crystal	method	remark	calculated E_g,ins [eV]
a-La0.8Sc0.2O1.09N0.27 deposited on GaN	dielectric-dependent PBE0	a learned potential made the glass	3.640
a-Ga2Sn2O7 deposited on 1L WSe2	dielectric-dependent PBE0	a learned potential made the glass; this method failed its lab check	3.378
a-Pr0.6Ge0.4O1.7 deposited on GaN	dielectric-dependent PBE0	a learned potential made the glass; 4f levels left out	5.499
a-Si0.6Sr0.4O1.6 deposited on GaN	dielectric-dependent PBE0	a learned potential made the glass	7.717
a-Nb0.8Ta0.2O2.5 deposited on GaN	dielectric-dependent PBE0	a learned potential made the glass	5.124
a-Ta0.7Sm0.3O2.2 deposited on 4H-SiC	dielectric-dependent PBE0	a learned potential made the glass; 4f levels left out	5.716
a-P0.9Hf0.1O2.45 deposited on Ge	dielectric-dependent PBE0	a learned potential made the glass; this method failed its lab check	9.157
a-GaInO3 deposited on SiGe3	dielectric-dependent PBE0	a learned potential made the glass; this method failed its lab check	3.382
a-Ti0.7Hf0.3O1.71N0.19 deposited on 4H-SiC	dielectric-dependent PBE0	a learned potential made the glass	4.244
a-Hf0.8Pr0.2O1.63N0.18 deposited on AlGaAs2	dielectric-dependent PBE0	a learned potential made the glass; this method failed its lab check; 4f levels left out	5.193
a-Y0.6Al0.4O1.5 deposited on Si	dielectric-dependent PBE0	a learned potential made the glass; this method failed its lab check	6.205
a-P0.7Y0.3O2.2 deposited on GaN	dielectric-dependent PBE0	a learned potential made the glass	9.109
a-Ti0.9Er0.1O1.95 deposited on Si	dielectric-dependent PBE0	a learned potential made the glass; this method failed its lab check; 4f levels left out	4.869
a-La0.9Ga0.1O1.5 deposited on GaN	dielectric-dependent PBE0	a learned potential made the glass	5.210
amorphous Si0.8Ga0.2O1.9 on GaP	dielectric-dependent PBE0	a learned potential made the glass; this method failed its lab check	8.220
amorphous Al0.5Ga0.5O1.09N0.27 on Ge	dielectric-dependent PBE0	a learned potential made the glass; this method failed its lab check	4.861
a-Al0.9Y0.1O1.5 deposited on GaN	dielectric-dependent PBE0	a learned potential made the glass	7.050
a-Ta2Zr2O9 deposited on InAlAs2	dielectric-dependent PBE0	a learned potential made the glass; this method failed its lab check	5.551
a-Hf0.7Ta0.3O2.15 deposited on Ge	dielectric-dependent PBE0	a learned potential made the glass; this method failed its lab check	5.757
a-Si0.7Hf0.3O1.71N0.19 deposited on Si	dielectric-dependent PBE0	a learned potential made the glass; this method failed its lab check	7.591
a-Hf0.7Ta0.3O1.31N0.56 deposited on 1L MoS2	dielectric-dependent PBE0	a learned potential made the glass; this method failed its lab check	3.981
a-Er0.8Ti0.2O0.97N0.42 deposited on Ge	dielectric-dependent PBE0	a learned potential made the glass; this method failed its lab check; 4f levels left out	4.176
a-Mg0.5Si0.5O1.09N0.27 deposited on GaN	dielectric-dependent PBE0	a learned potential made the glass	6.350
a-AlO1.09N0.27 deposited on GaAs	dielectric-dependent PBE0	a learned potential made the glass; this method failed its lab check	5.925